Calculated properties

r²SCAN with a full core hole predicts that an O atom (neighbours Zn at 1.96 Å (which has 4 O), In at 2.08 Å (4 O), In at 2.13 Å (5 O), In at 2.46 Å (5 O); 2.51 Å from the defect) at an O vacancy (charge +2; the missing O was bonded to 1 In, 1 Ga and 1 Zn; nearest metals Ga at 2.0 Å, Zn at 2.1 Å, In at 2.3 Å, Ga at 2.6 Å and Ga at 3.3 Å) in InGaZnO₄ (amorphous, low density, 5.53 g/cm³) (1 eV broadening, energy scale calibrated to ZnO's measured peak) (remark: not checked against measurements; a learned potential made the glass; includes a lasting rearrangement of the glass) has a X-ray absorption cross-section σ at O K-edge peak 1 of 2 of 0.93 Mb and an absolute height of the 2nd of 2 peaks in the oxygen K-edge absorption spectrum of 0.40 Mb.
r2SCAN predicts that Al-terminated L12 Al3Sc(100) under a thin melt-quenched SiO2 layer (layer of 38 atoms per nm², mean of 2 samples, 134 Å² surface cell) (remark: a learned potential made the layer) has a mean Al-O nearest-neighbour distance for bonds between added atoms and the substrate of 1.88 Å.